{"formula": "reaction Ru(C6H6)(chd)* → Ru(cyclo[CH2CHCHCHCHCH])(C6H6)* + H* on Ru(10-15) precovered with 5.9 O per nm²", "case": "1.69 nm² cell, chd: 1,3-cyclohexadiene", "xc": "harmonic transition-state theory on optB88-vdW//rev-vdW-DF2", "remark": "the same calculation in rev-vdW-DF2 missed its lab check on clean surfaces' barriers; the barrier may be far too high, as the path may not begin at the reactant's lowest pose; the layer rearranges into a higher form than its reference, and a lower one may exist; the search may have missed a lower arrangement of the layer; the barrier may be too low, as DFT didn't follow the whole path; may be too fast, as any rise to the separated fragments isn't counted", "log10 of the probability of reaction per impinging gas molecule at 300 °C, provided the layer does not block it": 0.0}
{"formula": "V_O + 2H defect close to the orthorhombic Hf0.5Zr0.5O2(100)/amorphous SiO2 interface", "case": "1.8 Å deep in the o-phase Hf0.5Zr0.5O2, relative to interface 1", "xc": "HSE06 hybrid DFT", "remark": "one site in one model; a metastable level; this method missed its lab check", "thermodynamic transition level (+1/0) with respect to the valence band maximum of orthorhombic Hf0.5Zr0.5O2 [eV]": 1.76}